Calculated properties

Formula, Symmetry, System, Method, Third-order anharmonic force in classically sampled thermal configurations as a percent of the harmonic force, Four-phonon share of heat-carrying phonon scattering in per cent, Tunnelling contribution as a percentage of thermal conductivity
MnBiSbO₆, "P3̄1c, no. 163", for T = 600 K, r2SCAN+U, 19, 14, 17
Zn₂TeO₃F₂, "Pnma, no. 62", for T = 300 K, r²SCAN, 17, 6, 21
Cs₅GeAs₃, "Pnma, no. 62", for T = 300 K, r2SCAN+rVV10, 25, 13, 42
MoTaMgO₆, "P4₂nm, no. 102", for T = 300 K, r2SCAN+U, 14, 18, 20
YbKSiS₄, "P2₁, no. 4", for T = 300 K, r²SCAN, 19, 9, 9
CuNd₃GeS₇, "P6₃, no. 173", for T = 600 K, r²SCAN, 24, 9, 16
BiNiO₅As, "P1̄, no. 2", for T = 300 K, r2SCAN+U, 15, 5, 5
SnMnTeO₆, "P321, no. 150", for T = 600 K, r2SCAN+U, 19, 6, 14
FeSi-type AlPt, -, for T = 300 K, r²SCAN, 17, 14, 1
Ni₃As₂O₈, "P1̄, no. 2", for T = 600 K, r2SCAN+U, 21, 20, 22
InLaS₃, "Pnma, no. 62", for T = 300 K, r²SCAN, 18, 5, 16
Ga₅P₃Te₂S, "Pmm2, no. 25", for T = 300 K, r²SCAN, 16, 10, 1
NaLuS2, R-3m, at 300 K, r²SCAN, 19, 9, 2
MnBa₂S₃, "Pnma, no. 62", for T = 600 K, r2SCAN+rVV10, 29, 9, 14
Sr₂BaGe₃O₉, "P1̄, no. 2", for T = 300 K, r²SCAN, 16, 10, 22
CaGaAlSe4, P4/nbm, at 600 K, r2SCAN+rVV10, 24, 17, 13